Cr at the Σ13 (431)[-111] symmetric tilt grain boundary in bcc Mo, most stable site, one solute atom per 1.01 nm² / r2SCAN / distance between the chromium solute and its closest molybdenum neighbor: 2.41 Å / QTAIM charge of the Cr solute: 0.06 e / μ_Hirshfeld(Cr solute): 0.00 Bohr magnetons / site volume of the Cr solute from Voronoi tessellation: 14.6 Å^3